DFT results

At the hybrid DFT (HSE06) level, a (1 1 0) slab of niobium palladium arsenide (Nb5Pd4As4) (I4/m, no. 87) (14.8 Å film) shows a calculated bandgap of 0.00 eV.
According to mBEEF, neutral zinc on the silver site (Zn_Ag) (14-fold site) in RhAg3Zn4 intermetallic (P4/mmm, no. 123) (32-atom cell) has a near-Fermi-level density of states (DOS, window half-width ≈ 0.4 eV) of 0.249 states/eV per atom.
At the PET-OMAD-S (machine-learned potential) level, a carbon substitutional on phosphorus (C_P) (site 1 of 3) in AsIn7N3P3 (Cm, no. 8) (1 in 6) shows a substitution energy E_sub of 2.87 eV.
According to DFT (r2SCAN), a neutral P-on-Al antisite in Ga2AlBP4 (P3m1) (32-atom cell) has an average outward displacement of the defect's nearest neighbors of -0.001 angstrom and a max. displacement of host atoms of 0.186 angstrom.
At the HISS level, the (001) surface of La8Al2Ge (C2/m) (6.7 Å film) (remark: doubtful: it includes the strain energy of another functional's geometry) shows an E_surf of 0.87 J/m2.
At the rev-vdW-DF2 level, copper silver molybdenum telluride (Cu3AgMo2Te8) (F222, no. 22) shows an average volume per atom of 28.9 Å³ per atom.
At the hybrid DFT (HSE06) level, the (1 1 0) CuScSeSrTe2 surface (Cmcm, no. 63) (4.0 Å film) shows a calculated minimum direct energy gap of 1.769 eV.
According to DFT-PBEsol, a (1 0 0) slab of francium copper oxide (FrCuO) (Cmcm, no. 63) (9.1 Å film) has a conduction band minimum below the vacuum level of 1.93 eV.
At the hybrid DFT (HSE06) level, Ti substituting for In in MgInAlTe4 (I-4) (1 in 5) shows a calculated largest Eg near the Fermi energy of 2.262 eV, a calculated electronic gap between occupied and empty levels of 2.262 eV, a total spin moment per cell of 1 Bohr magnetons and a largest local spin magnetic moment μ_spin of 0.942 Bohr magnetons.
According to HSE03+SOC, a (10-11) slab of YScO3 (yttrium scandate) (R-3, no. 148) (9.1 Å film) has an ionization energy of 5.29 eV.
At the hybrid DFT (HSE06) level, the (100) surface of Zr3Ni (Cmcm) (8.0 Å film) shows a near-Fermi-level density of states (DOS, window half-width ≈ 0.2 eV) of 0.680 states/eV per atom.
At the hybrid DFT (HSE06) level, a neutral missing arsenic atom (v_As) (site 2 of 5) in As5Ga3In3P (Pm, no. 6) (24-atom cell, from the pure elements) (remark: doubtful: it includes the strain energy of another functional's geometry) shows a ΔEf of 3.48 eV.
At the hybrid DFT (HSE06) level, a scandium substitutional on calcium (Sc_Ca) in calcium magnesium nickel germanide (CaMgNiGe2) (I-4m2, no. 119) (1 in 5) shows a near-Fermi-level density of states (DOS, window half-width ≈ 0.4 eV) of 0.254 states/eV per atom.
According to DFT (r2SCAN), GaInSSe (Pmn2_1, no. 31) (remark: doubtful: it relaxed to a cell whose proportions differ from the given one's by over 8%) has an effective mass of electrons of 0.42 mₑ.
According to DFT (r2SCAN), the (0 0 1) GeO4Si surface (P-42_1m, no. 113) (5.6 Å film) has a conduction band minimum below the vacuum level of 4.73 eV.
According to DFT-PBEsol, a (0 0 1) slab of Mg5Rh4Ga2 intermetallic (P-1, no. 2) (22.4 Å film) has a near-Fermi-level density of states (DOS, window half-width ≈ 0.2 eV) of 0.325 states/eV per atom.